DFT results

| Compound | Case | Method | Isotropic shear modulus [GPa] | Isotropic Young's modulus [GPa] | Isotropic Poisson's ratio | Elastic constant C11 [GPa] | Elastic constant C12 [GPa] | Elastic constant C13 [GPa] | expt. |
|---|---|---|---|---|---|---|---|---|---|
| NaCl-type TmTe | 4f in valence | B3LYP | 24.9 | 60.4 | 0.213 | 80.6 | 12.3 | 12.3 | C11 102 GPa, C12 6 GPa |